Computed values

[r²SCAN+rVV10] CoMgGe(1 0 0) slab in P4/nmm, #129, 9.6 Å thick film: density of states within about 0.2 eV of the Fermi level = 0.821 states/eV per atom
[MS-B86bl] Heusler InPd2Ti(1 1 0) slab, 4.5 Å thick film: density of states within about 0.2 eV of the Fermi level = 0.974 states/eV per atom